r²SCAN gives CaGaIr$_{2}$Si (P4/nmm, tetragonal) a D$_{calc}$ of 10.07 g cm⁻³, a ΔE vs. competing phases of -59 meV/atom, a cohesion energy of 5.67 eV atom⁻¹ and a DOS(E$_{F}$) of 0.29 per eV per atom.